Computed values

| formula | symmetry | system | functional | remark | result |
|---|---|---|---|---|---|
| (100) HfCoNiSi₂ surface | I4̄m2, tetragonal | 5.6 Å thick layer | DFT-PBE | - | mean distance to the nearest neighbour 2.334 Å; distance between the film's outermost nuclei 4.204 Å; shortest distance between two atoms 2.187 Å |
| (112̄0) WC-type NbN surface | - | 8.9 Å thick layer | DFT-PBE | - | mean distance to the nearest neighbour 2.159 Å; distance between the film's outermost nuclei 7.213 Å; shortest distance between two atoms 2.058 Å |
| (101̄0) Ta₂NbN₃ surface | P6̄2m, hexagonal | 18.0 Å thick layer | DFT-PBEsol | - | mean distance to the nearest neighbour 2.055 Å; distance between the film's outermost nuclei 17.02 Å; shortest distance between two atoms 1.965 Å |
| (100) FeCo₃ surface | P2/m, monoclinic | 8.4 Å thick layer | DFT-PBEsol | - | mean distance to the nearest neighbour 2.382 Å; distance between the film's outermost nuclei 7.093 Å; shortest distance between two atoms 2.341 Å |
| (001) rutile GeO₂ surface | P4₂/mnm, tetragonal | 7.2 Å thick layer | DFT-PBEsol | - | mean distance to the nearest neighbour 1.831 Å; distance between the film's outermost nuclei 6.111 Å |
| RbGdSe2 | R-3m | (11-20) surface, 8.4 Å film | DFT-PBEsol | - | mean distance to the nearest neighbour 2.918 Å; distance between the film's outermost nuclei 6.783 Å; shortest distance between two atoms 2.718 Å |
| (001) TiGe₂O₆ surface | C2, monoclinic | 17.3 Å thick layer | DFT-PBEsol | - | mean distance to the nearest neighbour 1.768 Å; distance between the film's outermost nuclei 14.76 Å; shortest distance between two atoms 1.756 Å |
| alpha-MnTe | P63/mmc | (11-20) surface, 6.3 Å film | DFT-PBE | not the ground state | mean distance to the nearest neighbour 2.711 Å; distance between the film's outermost nuclei 4.514 Å; shortest distance between two atoms 2.699 Å |
| TiSn4S10 | C2/m | sheet, 2 layers | PBE+D3(BJ) | - | mean distance to the nearest neighbour 2.527 Å; height between the outermost atoms 8.827 Å; mean spacing of the layers 5.767 Å |
| (101̄0) HfSi surface | P6₃/mmc, hexagonal | 6.5 Å thick layer | DFT-PBE | - | mean distance to the nearest neighbour 2.663 Å; distance between the film's outermost nuclei 5.103 Å; shortest distance between two atoms 2.660 Å |
| (112̄0) ordered In₀.₈Ga₀.₂Sb surface | R3m, rhombohedral | 4.6 Å thick layer | DFT-PBEsol | - | mean distance to the nearest neighbour 2.732 Å; distance between the film's outermost nuclei 3.010 Å; shortest distance between two atoms 2.605 Å |
| (112̄0) Mg₂AsI surface | P3m1, trigonal | 8.2 Å thick layer | DFT-PBEsol | - | mean distance to the nearest neighbour 2.642 Å; distance between the film's outermost nuclei 7.050 Å; shortest distance between two atoms 2.542 Å |
| (110) ordered RuGe₀.₅Si₀.₅ surface | P4/mmm, tetragonal | 4.2 Å thick layer | DFT-PBEsol | - | mean distance to the nearest neighbour 2.469 Å; distance between the film's outermost nuclei 2.281 Å; shortest distance between two atoms 2.433 Å |
| (010) Ta₂O₅ surface | Cmmm, orthorhombic | 13.0 Å thick layer | DFT-PBEsol | - | mean distance to the nearest neighbour 1.929 Å; distance between the film's outermost nuclei 11.02 Å; shortest distance between two atoms 1.881 Å |
| (112̄0) PbSbAsO₆ surface | P312, trigonal | 10.4 Å thick layer | DFT-PBE | - | mean distance to the nearest neighbour 1.928 Å; distance between the film's outermost nuclei 10.20 Å; shortest distance between two atoms 1.709 Å |
| MnPd2Li | Fm-3m | (110) surface, 6.4 Å film | DFT-PBEsol | - | mean distance to the nearest neighbour 2.555 Å; distance between the film's outermost nuclei 4.894 Å; shortest distance between two atoms 2.497 Å |
| (110) Mo₆C₅ surface | C2/m, monoclinic | 8.8 Å thick layer | DFT-PBEsol | - | mean distance to the nearest neighbour 2.004 Å; distance between the film's outermost nuclei 7.422 Å; shortest distance between two atoms 1.943 Å |
| (110) rock-salt HfN surface | Fm3̄m, cubic | 9.6 Å thick layer | DFT-PBE | - | mean distance to the nearest neighbour 2.203 Å; distance between the film's outermost nuclei 7.868 Å; shortest distance between two atoms 2.146 Å |
| (101̄0) RuNi surface | R3̄m, rhombohedral | 3.8 Å thick layer | DFT-PBE | - | mean distance to the nearest neighbour 2.475 Å; distance between the film's outermost nuclei 3.035 Å; shortest distance between two atoms 2.446 Å |
| ZrO2 | P42/nmc | (100) surface, 14.3 Å film | DFT-PBEsol | - | mean distance to the nearest neighbour 2.039 Å; distance between the film's outermost nuclei 13.12 Å; shortest distance between two atoms 1.999 Å |
| (0001) Ga₂Se₃ surface | P6₁22, hexagonal | 6.4 Å thick layer | DFT-PBEsol | - | mean distance to the nearest neighbour 2.396 Å; distance between the film's outermost nuclei 4.260 Å; shortest distance between two atoms 2.354 Å |
| (100) Pd₃Fe surface | Pmmn, orthorhombic | 4.4 Å thick layer | DFT-PBE | - | mean distance to the nearest neighbour 2.590 Å; distance between the film's outermost nuclei 2.318 Å; shortest distance between two atoms 2.587 Å |
| (112̄0) ordered In₀.₄Al₀.₆Sb surface | R3m, rhombohedral | 4.5 Å thick layer | DFT-PBE | - | mean distance to the nearest neighbour 2.686 Å; distance between the film's outermost nuclei 3.104 Å; shortest distance between two atoms 2.641 Å |
| (100) InGa₂Al₃Sb₆ surface | C2, monoclinic | 6.7 Å thick layer | DFT-PBE | - | mean distance to the nearest neighbour 2.703 Å; distance between the film's outermost nuclei 5.235 Å; shortest distance between two atoms 2.679 Å |
| CoCu | C2/m | (100) surface, 12.1 Å film | DFT-PBEsol | - | mean distance to the nearest neighbour 2.397 Å; distance between the film's outermost nuclei 10.24 Å; shortest distance between two atoms 2.343 Å |
| (112̄0) Cd₂AsBr surface | P3m1, trigonal | 6.2 Å thick layer | DFT-PBEsol | - | mean distance to the nearest neighbour 2.669 Å; distance between the film's outermost nuclei 4.481 Å; shortest distance between two atoms 2.605 Å |
| (100) Co₂NiAl surface | I4/mmm, tetragonal | 5.3 Å thick layer | DFT-PBEsol | - | mean distance to the nearest neighbour 2.438 Å; distance between the film's outermost nuclei 3.652 Å; shortest distance between two atoms 2.416 Å |
| (100) MnFeNi₂ surface | I4̄m2, tetragonal | 3.6 Å thick layer | DFT-PBE | - | mean distance to the nearest neighbour 2.392 Å; distance between the film's outermost nuclei 2.545 Å; shortest distance between two atoms 2.363 Å |
| α-Ti | P63/mmc | (0001) surface, 18.3 Å film | DFT-PBEsol | - | mean distance to the nearest neighbour 2.777 Å; distance between the film's outermost nuclei 15.87 Å; shortest distance between two atoms 2.718 Å |
| (100) YCu₂ surface | Imma, orthorhombic | 4.2 Å thick layer | DFT-PBEsol | - | mean distance to the nearest neighbour 2.547 Å; distance between the film's outermost nuclei 2.080 Å; shortest distance between two atoms 2.428 Å |
| CsRbPtCl6 | F-43m | (110) surface, 3.7 Å film | DFT-PBE | - | mean distance to the nearest neighbour 2.589 Å; distance between the film's outermost nuclei 3.325 Å; shortest distance between two atoms 2.353 Å |
| (110) TiMoSi₄ surface | F222, orthorhombic | 6.1 Å thick layer | DFT-PBE | - | mean distance to the nearest neighbour 2.453 Å; distance between the film's outermost nuclei 5.561 Å; shortest distance between two atoms 2.369 Å |